r2SCAN+D4 predicts that Bi₂O₂ICl (P4mm) has a volume of 21.8 Å³/atom.
PBEsol, Reuss's bound at 300 K predicts that Zr₂CSe MAX phase has a Reuss bulk modulus at 300 K by PBEsol of 160 GPa.